originally bare monoclinic HfO$_2$($\bar{1}$11) to which HF has been added at 0.8 per nm², recoil ejection of Hf from the surface, kick along the outward normal to the Hf atom, which has 6 Hf-O and 1 Hf-F bonds to the surface and lies 1.71 Å below the highest atom, 1.31 nm² cell at 0 K, one trajectory after a recoil of 25.3 eV, the departing fragment being the kicked atoms with any ligands that hung on them, less any that have broken away
functional: r2SCAN molecular dynamics
magnetic moment within the departing fragment's atomic spheres (at 10.3 fs): 0.00 μB
magnetic moment within the departing fragment's atomic spheres (at 20.8 fs): 0.00 μB
magnetic moment within the departing fragment's atomic spheres (at 32.8 fs): 0.00 μB
magnetic moment within the departing fragment's atomic spheres (at 44.8 fs): 0.00 μB
magnetic moment within the departing fragment's atomic spheres (at 61.3 fs): 0.00 μB
magnetic moment within the departing fragment's atomic spheres (at 81.92 fs): 0.00 μB

the reaction RhH(CO)4* + O* → RhH(CO)3* + CO2* on Rh(111) precovered with 10.2 O per nm², 1.57 nm² cell
functional: harmonic transition-state theory on r2SCAN+rVV10//rev-vdW-DF2
remark: the same calculation in rev-vdW-DF2 missed its lab check on clean surfaces' barriers; it may split as it lands; the barrier may be too high, as the path starts above the reactants' lowest state; the slab's lower magnetic state isn't used; may be too fast, as any rise to the separated fragments isn't counted
log10 of the forward rate constant in s⁻¹ (200 °C, per site at unit coverages): -8.2
log10 of the forward rate constant in s⁻¹ (300 °C, per site at unit coverages): -4.6
log10 of the forward rate constant in s⁻¹ (400 °C, per site at unit coverages): -2.0

Ta at the Σ3(111)[1$\bar{1}$0] symmetric tilt CTB of fcc Ir, replacing Ir, 1.3 solute atoms per nm²
functional: r2SCAN + Landauer transport
remark: this method missed its lab check on pure metals' clean boundaries; may not be converged
specific resistance added to the clean boundary's: 0.0857 fΩ m²
specific resistance: 0.184 fΩ m²
mean electron reflection probability: 25.8 %
Landauer conductance per area: 1.404 ×10¹⁵ S/m²

clean (100) facet of the cubic polymorph of TaN (distorted structure), surface Ta atom (bonded to H and 5 N; 0.6 Å below the adsorbate-free surface's top heavy atom; one of 3 alike) beside intact adsorbed SiH3(NiPr2), coverage 0.65 × 10¹⁴ cm⁻²
functional: r2SCAN ΔSCF on r2SCAN+rVV10 geometries
remark: its lab check passed, but had no case like this; the thin slab distorts; the surface is metastable, as it has a lower form; the slab is probably too thin, so it may be 0.4 eV off; at best metastable, as a reacted form is lower
core-level Ta 4f7/2 binding-energy shift (relative to the substrate's own line): -0.28 eV
initial-state part of the Ta 4f7/2 shift (relative to the substrate's own line): -0.39 eV
final-state (screening) part of the Ta 4f7/2 shift (relative to the substrate's own line): 0.11 eV

beta-Ga2O3 (C2/m), Cl on O's site next to Zn on Ga's site, charge +1, spin 1/2, on the Ga site with 4 O at a mean 1.84 Å and the O site with 3 Ga at a mean 1.91 Å, about C1 symmetry, nucleus: Ga with 4 O at 1.82 to 1.88 Å, 3.12 Å from the atom with the most spin
functional: PBEsol on HSE06 geometries
remark: the isotropic part lacks core polarization
isotropic ⁶⁹Ga hyperfine coupling a: -31.4 MHz
axial ⁶⁹Ga hyperfine coupling b (A∥ = a + 2b): 0.88 MHz

F dopant at the O site of amorphous In-Ga-O with cation ratio In:Ga = 2:1, site average
functional: DD-PBE0
remark: a learned potential made the glass; not checked against measurements; the sites that gave a value needn't be typical; some of the neutral vacancies are shallow in r2SCAN, and may ionise in a larger cell
Fermi level, counted upwards from the conduction band minimum, at which the ion takes two electrons and parts into a neutral O vacancy and a distant ion (charge +1): 0.61 eV

fluorinated α-Al$_2$O$_3$(0001) with 10.2 F/nm², ligand transfer F* + AlCl(CH3)2 → CH3* + AlFCl(CH3), which hands CH3 to a top Al atom (originally bonded to 2 O and 2 F; already with 2 CH3 in place of as many F), 1.37 nm² supercell
functional: RPBE//r2SCAN+rVV10
remark: not checked against measurements; a state may be metastable; the starting surface has a lower form
reaction energy (from the separated reactants to the separated products, in the surface's lowest form found): 1.33 eV

In-Ga-Zn oxide (amorphous, 1:3:6 metal atomic ratio), Zn atom (bonded to 4 O; 1.91 Å from the defect) at an O vacancy with one H 3.6 Å away (charge -1; as H on metal; the missing O was bonded to 4 Zn; the metals nearest to the vacant site are Zn at 1.6 Å, In at 1.6 Å, Zn at 1.9 Å, Zn at 3.3 Å and Zn at 3.5 Å)
functional: r2SCAN
remark: not checked against measurements; a learned potential made the glass; metals trap two of the electrons, and in HSE06 such forms are almost never as stable as charge +1; without the cell's charged background, about 0.2 eV higher per unit of positive charge; with the core hole its sign may differ
initial-state Zn 1s binding-energy shift (relative to its element's mean in the defect-free film): 0.21 eV
initial-state Zn 1s binding-energy shift (relative to the same atom without the defect): 0.63 eV

Ru interstitial in a-La$_2$Hf$_2$O$_7$, q = +1, midgap Fermi level, mean over the most stable site in each supercell
functional: r2SCAN+rVV10 on r2SCAN geometries
remark: not checked against measurements; a learned potential made the glass; the glass settled further in some cells
solution energy (against bulk Ru): 2.51 eV
solution energy (against a free Ru atom): -4.16 eV

Nb2N (P-31m), Mn migration by the interstitial mechanism
functional: r2SCAN
Bader charge of Mn (in the lowest state): -1.01 e
magnetic moment of Mn (in the lowest state): 0 μB
relaxation volume (in the lowest state): 14.2 Å³
shortest Mn-N distance (in the lowest state): 2.15 Å
shortest Mn-Nb distance (in the lowest state): 2.33 Å

amorphous Ga-Zn-O with Ga:Zn = 2:1, O atom (bonded to 3 Ga; 2.96 Å from the defect) at interstitial H (charge +1; as a hydroxyl; nearest metals Ga at 2.4 Å, Ga at 2.4 Å, Ga at 2.6 Å, Ga at 2.9 Å and Ga at 2.9 Å)
functional: r2SCAN
remark: not checked against measurements; a learned potential made the glass; includes a lasting rearrangement of the glass; without the cell's charged background, about 0.2 eV higher per unit of positive charge; with the core hole its sign may differ
initial-state O 1s binding-energy shift (relative to its element's mean in the defect-free film): 0.45 eV
initial-state O 1s binding-energy shift (relative to the same atom without the defect): -0.23 eV

α-quartz SiO$_2$(0001) with 9.7 geminal silanols per nm², band of the O-H stretch of hydrogen-bonded OH bonded to Si (the higher in wavenumber of 2 such; one mode per cell) at the reacting site before the step O-H* + SiMe3(NMe2) → O-SiMe3* + HNMe2, 1.4 nm² surface cell
functional: PBEsol
remark: not checked against measurements
infrared intensity (per cell, field normal to the surface): 0.0 km/mol

MgO (Fm-3m), Li on Mg's site next to Li on Mg's site, charge -1, spin 1/2, about C2v symmetry, nucleus: Mg with 6 O at 2.06 to 2.14 Å, 4.78 Å from the atom with the most spin, mean of 2 alike
functional: r2SCAN on HSE06 geometries
remark: HSE06, which gave the structure, may spread the hole too far
quadrupole coupling eQVzz/h of ²⁵Mg: -1.57 MHz
net spin on the atom (in its Voronoi cell): 0.000 electrons

one adsorbed Ge atom on an Al(100) substrate
functional: transition-state theory on PBEsol with r2SCAN+rVV10's prefactor
remark: the same calculation in r2SCAN+rVV10 missed its lab check on barriers; the prefactor is assumed, and may be tenfold off
rate per path of exchange with a surface atom (25 °C): 94 s⁻¹
rate per path of exchange with a surface atom (100 °C): 12000 s⁻¹
rate per path of exchange with a surface atom (250 °C): 3.1e+06 s⁻¹
rate per path of exchange with a surface atom (400 °C): 6.6e+07 s⁻¹

wurtzite aluminum nitride, Li–H complex (Li$_\text{Al}$–H$_\text{i}$), charge +1, Cs symmetry, local vibrational mode: the only one, mainly a stretch of N-H
functional: r2SCAN
remark: the ground state's spin is unsure; the neighbours' giving way would lower it by roughly 1%
anharmonic fundamental wavenumber (along this mode alone): 3339 cm-1
anharmonic first-overtone wavenumber: 6545 cm-1
anharmonic fundamental wavenumber (with D in place of H): 2459 cm-1
anharmonic H/D wavenumber ratio: 1.358
anharmonic change of the wavenumber (from the harmonic one): -3.9 %

alpha-gallium nitride, Sc–vacancy complex (Sc$_\text{Ga}$–V$_\text{Ga}$), charge -1, spin 1, about Cs symmetry, nucleus: Ga with 4 N at 1.88 to 1.97 Å, 3.85 Å from the atom with the most spin
functional: PBEsol on HSE06 geometries
quadrupole coupling eQVzz/h of ⁶⁹Ga: -22.1 MHz
net spin on the atom (in its Voronoi cell): -0.001 electrons

TaAs (I41md), free-standing 1.17 nm thick (001) film, 8 atomic layers, unlike faces with the top one Ta-terminated, with 8.4 H atoms/nm² adsorbed in an ordered layer on the top face
functional: RPBE on rescaled r2SCAN geometries
remark: this method missed its lab check on elements' work functions
work function (mean of the top and bottom faces): 5.01 eV

one H2S molecule on free-standing monolayer h-BN with a 13-atom hole (the three rings about one B) whose 9 rim atoms each carry one H, in its physisorption well
functional: r2SCAN+rVV10
distance of its centre of mass from the sheet's mid-plane: 0.79 Å
lateral distance of its centre of mass from the defect's centre: 0.04 Å
angle between the line from the molecule's S to the mean of its H and the normal that points away from the sheet: 28 degrees
Bader charge of the molecule: 0.02 e
shortest distance from the molecule's H to the sheet's H: 2.67 Å
shortest distance from the molecule's S to the sheet's H: 2.95 Å

Ge-Si bond-breaking step in wet etching of SiGe (modeled by the Ge(SiH$_3$)(OH)$_2$-SiH$_3$ cluster) by liquid water, associative route in pure H₂O, 4 explicit waters in addition to the reactants
functional: LC-ωPBE-D3(BJ)/SMD//B3LYP-D4
remark: this method missed its lab check; the change with temperature is unreliable; ωB97M-V's barriers for Ge and SiGe are far above those from measured etch rates
log10 of the Eyring rate per bond in s⁻¹ (80 °C, in pure water): -13.0
log10 of the Eyring rate per bond in s⁻¹ (160 °C, in pure water): -10.1

gas-phase dissociation MoO2(NH2)(iPr-amd)⁻ → MoO2(iPr-amd) + NH2⁻, iPr-amd: N,N'-diisopropylacetamidinato
functional: ωB97M-V//ωB97X-D3(BJ)
remark: not checked against measurements
dissociation energy at 0 K: 3.10 eV

CH$_3$ on Mo(321) with 7.2 preadsorbed Cl atoms per nm², supercell area of 1.11 nm²
functional: rev-vdW-DF2
net Bader charge on the adsorbate: -0.39 e
work function change on adsorption: -0.08 eV
highest harmonic wavenumber of the adsorbate: 3006 cm-1

monoclinic zirconia, Nb–Sr complex (Nb$_\text{Zr}$–Sr$_\text{Zr}$), charge -2, spin 1/2, about C1 symmetry, nucleus: Zr with 7 O at 2.06 to 2.27 Å, 3.41 Å from the atom with the most spin
functional: r2SCAN on HSE06 geometries
remark: hardly checked against measurements for such a metal; the isotropic part lacks core polarization; in a test radical the isotropic part was over 25% off the all-electron value
axial ⁹¹Zr hyperfine coupling b (A∥ = a + 2b): -0.40 MHz

HfZrO4 (Pc), interstitial N, net spin 0 μB at charge -1 and 1 μB at charge -2
functional: DD-r2SCAN
remark: one charge is never the lowest (negative U); the host also self-traps holes; such values missed their lab check
emission width at 0 K (hole capture at charge -2): 0.71 eV

gas-phase reaction Cu(hfac)(NCMe) → Cu(hfac) + MeCN, NCMe: acetonitrile, hfac: hexafluoroacetylacetonato
functional: ωB97M-V//PBE0-D3(BJ)
remark: this method missed its lab check
Gibbs energy of reaction at 500 K and 1 bar: 57 kJ/mol
Gibbs energy of reaction at 700 K and 1 bar: 28 kJ/mol

clean Si(001)-2×1, band of the wag of GeH2 bonded to Ge (mixed with the wag of H bonded to Ge and Si; the higher in wavenumber of 2 such; one mode per cell) at the reacting site after the step Ge2H6(g) → Ge2H5* + H* (at the two atoms of one dimer (bare Ge and bare Ge)), 2.4 nm² cell
functional: r2SCAN+rVV10
remark: the product may have lower forms
share of the named motion in the band: 38 %

O3 adsorbed on β-Si3N4(10-10) with 4.5 NH2 and 4.5 NH per nm², coverage 0.76 per nm², intact
functional: r2SCAN+rVV10
remark: not checked against measurements; the gap nearly closes, so it's sensitive to the cell and method; at best metastable, as a reacted form is lower in r2SCAN+rVV10
adsorption energy (negative if bound): -0.75 eV

hexagonal titanium diboride (P6/mmm), (0001) slab, AlB$_2$ prototype, asymmetric 16.1 Å slab optimized with 1×1 periodicity, cut across a 1.61 Å interplanar gap to end in Ti on one side and B on the other, top Ti site on the Ti side
functional: r2SCAN
remark: r2SCAN probably overstates the clean faces' magnetism
outward displacement from the bulk site: -0.07 Å
lateral displacement from the bulk site: 0.00 Å
Bader charge: 0.98 e
shortest Ti-B distance: 2.318 Å
atomic magnetic moment: 0.57 μB

a shorted capacitor of polar (Pca21) Hf0.5Zr0.5O2 (001) on Ti-ended TiN(111) and under Nb-ended NbN(111), 8 cation planes thick, ordered alloy, rock-salt TiN and rock-salt NbN strained to fit the film, abrupt single-domain model, polarization counted from cubic fluorite
functional: spin-polarized r2SCAN+rVV10 on geometries relaxed without spin
remark: not checked against measurements; an electrode reconstructed
energy difference between the polarities (polarized up minus down): -0.40 J/m²

a Ga dangling bond (backed by two As and one O) with Ge in place of the Ga near the interface of Al2O3 on cation-terminated In0.5Ga0.5As(001), 0.3 Å into the In0.5Ga0.5As from interface 2, the lower cation-terminated (001) face of In0.5Ga0.5As against Al2O3
functional: HSE06
remark: one site in one model; the defect moves or rebonds away from this site
net spin moment (charge state +1): 1 μB
length of the Ge atom's shortest bond, to O (charge state +1): 1.799 Å
intrinsic atomic orbital (IAO) charge of the Ge atom (charge state +1): 0.76 e
largest Hirshfeld spin of one atom, on Ge (charge state +1): 0.29 μB

gas-phase oxidative addition NbHCp2 + CH3OH → NbH2(CH3O)Cp2
functional: transition-state theory with Eckart tunneling on PW6B95-D3(BJ)//ωB97X-D3(BJ)
remark: the same calculation in ωB97M-V missed its lab check on rates; needs a change of spin, so may be far slower; may be far slower at low pressure
log10 of the rate constant in cm³ molecule⁻¹ s⁻¹ (100 °C, singlet path, high-pressure limit): -17.4
log10 of the rate constant in cm³ molecule⁻¹ s⁻¹ (200 °C, singlet path, high-pressure limit): -17.0
log10 of the rate constant in cm³ molecule⁻¹ s⁻¹ (300 °C, singlet path, high-pressure limit): -16.7
log10 of the rate constant in cm³ molecule⁻¹ s⁻¹ (400 °C, singlet path, high-pressure limit): -16.5

Al(N(CH3)2)(C2H5)2 adsorbed on Al-terminated D023-ZrAl3(110)
functional: r2SCAN+rVV10//rev-vdW-DF2
remark: the same calculation in rev-vdW-DF2 missed its lab check on binding energies; some starts fell apart, so it may be short-lived
harmonic free energy of adsorption at 10 Pa (200 °C): -0.81 eV
harmonic free energy of adsorption at 10 Pa (300 °C): -0.49 eV
harmonic free energy of adsorption at 10 Pa (400 °C): -0.18 eV

gas-phase dissociative ionization e⁻ + PCl2(SMe) → PCl2 + SMe⁺ (rearranged) + 2 e⁻
functional: ωB97M-V//ωB97X-D3(BJ)
remark: not checked against measurements
thermochemical threshold energy at 0 K: 10.54 eV